NiZrTe2 (P-3m1) / r2SCAN meta-GGA / net magnetic moment μ 0.00 μB/atom
tetragonal MgHg₄TeSe₄ (I-4) / r2SCAN+rVV10 / net magnetic moment μ 0.00 μB/atom
KBiO2 (C2/c) / HSE06 hybrid DFT / net magnetic moment μ 0.00 μB/atom
tetragonal Zr₅In₁₂Sn₃ (I4/m) / DFT-LDA / net magnetic moment μ 0.00 μB/atom